Simulation summary

Within HSEsol, tetragonal Be₂Li₂PSb (space group P4mm, No. 99) is found to have a computed E_g of 1.1 eV.
Within DFT-r2SCAN, hexagonal Ba₃La (space group P6̄m2, No. 187) (fixed Ba₃Sr cell) (remark: doubtful) is found to have a Fermi-surface average of v_F of 1.609 10⁵ m/s.